First-principles data

## Sb2S3 (Pnma), 2D sheet, 2L
DFT (r2SCAN) results
E_vac − E_CBM: 4.1 eV

## ZrO2, (001) film, about 8 Å thick, with Ge for the outermost Zr
DFT (PBEsol) results
E_vac − E_CBM: 4.4 eV

## In2AsSb (P3m1), (11-20) slab, 6.7 Å slab
DFT (PBEsol) results
E_vac − E_CBM: 4.3 eV

## InGaAs2 (P3m1), (11-20) surface, 10.4 Å film
DFT (r2SCAN) results
E_vac − E_CBM: 4.0 eV